α-quartz SiO$_2$(0001) slab terminated with 9.7 fluorine atoms per nm², etch step (*O)2SiF2 + HF(g) + H2O(g) → (*O)SiF3 + *OH + H2O(g) (HF breaking the Si-O back bond, with H2O as the proton's relay), 1.44 nm² slab model by rev-vdW-DF2//r2SCAN+rVV10 (remark: r2SCAN+rVV10 missed its lab check on barriers; a barrierless path may exist; the saddle may be that of another motion) => activation energy from the adsorbed state 0.77 eV, ΔE‡ measured from the separated reactants 0.04 eV, ΔE‡_rev (adsorbed products → TS) 0.55 eV
Si(100)-(2×1), with one H on each dimer atom, reaction Si-H* + Ge(NMe2)4 → Si-Ge(NMe2)3* + HNMe2 (ligand exchange on a hydrogen-ended surface), 1.18 nm² cell by rev-vdW-DF2//r2SCAN+rVV10 (remark: not checked against measurements) => activation energy from the adsorbed state 0.81 eV, E(TS) − E(separated reactants) 0.15 eV, ΔE‡_rev (adsorbed products → TS) 1.32 eV, overall E$_a$ (max. rise from any state to a later state, incl. desorption) 0.81 eV
Ge(100)-(2×1):H with one H per dimer atom, etch step (*Ge)2(*GeH)Ge(OH) + H2O(g) → (*Ge)(*GeH)Ge(OH)2 + *GeH (H2O breaking the Ge-Ge back bond), 1.28 nm² slab model by HSE06-D3(BJ)//r2SCAN+rVV10 (remark: r2SCAN+rVV10 missed its lab check on barriers) => activation energy from the adsorbed state 1.80 eV, ΔE‡ measured from the separated reactants 1.34 eV, back-reaction barrier 0.78 eV
unpassivated InP(110) surface, etch step CF3I(g) → CF3 (on 1 In) + I (on 1 P) (CF3I breaking its C-I bond), A = 1.47 nm² per surface cell by ωB97M-V//r2SCAN+rVV10 (remark: not checked against measurements) => activation energy from the adsorbed state 1.22 eV, energy of the TS referenced to the separated reactants 0.64 eV, transition-state energy relative to the final state, E$_{TS}$ − E$_{FS}$ 1.37 eV
β-Si3N4(0001) with 6.0 NH2 and 6.0 NH per nm², reaction N-SiH2(NEt2)* + NH2 → N-SiH(NH2)(NEt2)* + H (ligand's substitution by a radical; following N-H* + SiH2(NEt2)2 → N-SiH2(NEt2)* + HNEt2; the grafted Si is bonded to one NH of the surface), 1.50 nm² cell by rev-vdW-DF2//r2SCAN+rVV10 (remark: not checked against measurements; a barrierless path may exist; a higher saddle may lie on the way; a lower path may exist; an electron probably moves on adsorption; the surface has already gained unpaired spins) => activation energy from the adsorbed state 0.51 eV
AlN(10-10), with one F on each top Al and one H on each top N, etch step *NH + HI(g) → I (on 1 Al) + *NH-H (HI splitting its H-I bond), 0.93 nm² cell by HSE06-D3(BJ)//r2SCAN+rVV10 (remark: not checked against measurements) => activation energy from the adsorbed state 2.42 eV, ΔE‡ measured from the separated reactants 1.91 eV, back-reaction barrier 0.23 eV, overall energy barrier (largest rise from any state to a later one) 2.42 eV
otherwise clean 2×2 reconstruction of the GaAs(111)A face, reaction AsH2C(CH3)3(g) + Cl* → AsHC(CH3)3* + HCl(g) (exchange with a surface group; the molecule's H atom bonds to the surface group's Cl atom, and the rest of the molecule stays on the surface) at a surface Ga atom, neighbouring As capped by H, 1.66 nm² simulation cell by RPBE//r2SCAN+rVV10 (remark: not checked against measurements; the barrier may be largely the molecule's release from another site) => activation energy from the adsorbed state 1.36 eV, apparent barrier referenced to separated reactants 1.29 eV, ΔE‡_rev (adsorbed products) -0.02 eV, effective energy barrier including the desorption step (largest climb from any state to any later state) 1.38 eV
F-terminated Si$_{0.5}$Ge$_{0.5}$(100)-(2×1) surface with one F per dimer atom, etch step F2(g) → F (on a further Ge) + F (on its neighbour Si and the site's own Ge), with the surface's Si-Ge (the named bond) parted (the first reaction of F2 near the Ge-Si back bond of (*Si)2(*SiF)GeF), near the site: one Si atom starts bonded to Si at 2.35, Ge at 2.39, Ge at 2.40, Ge at 2.40 Å, 1.22 nm² cell by r2SCAN+rVV10 (remark: this method missed its lab check on barriers; another bond may react more easily; one random arrangement of the alloy) => activation energy from the adsorbed state 0.05 eV, energy of the TS referenced to the separated reactants -0.22 eV, transition-state energy relative to the final state, E$_{TS}$ − E$_{FS}$ 4.84 eV, overall barrier (largest rise from any state to a later one) 0.05 eV